Calculated properties

Within HSE06, an O vacancy near the interface of amorphous Al2O3 on β-Ga2O3(-201) (3.1 Å into the β-Ga2O3 from interface 2, at a site bonded to 3 Ga) (remark: one site in one model; a metastable level; this method missed its lab check) is found to have a vertical level above valence band of β-Ga2O3 (charge +1 to 0) of 4.23 eV, a structural relaxation energy after vertical charging, q = +1 to q = 0 of 1.13 eV, a vertical level above valence band of β-Ga2O3 (charge 0 to +1) of 1.68 eV, a structural relaxation energy after vertical charging, q = 0 to q = +1 of 1.42 eV and a total mass-weighted displacement, +1/0 of 4.3 amu^½ Å.